formula & system & theory & number of singly occupied orbitals in the +2 charge state & number of singly occupied orbitals in the +1 charge state & number of singly occupied orbitals in the 0 charge state & number of singly occupied orbitals in the -2 charge state \\
\hline
LiNbO3-type MgSnO$_{3}$ & interstitial O (O$_{\mathrm{i}}$) & r2SCAN with HSE06 band edges & 0.00 & 1 & 0.00 & 0.00 \\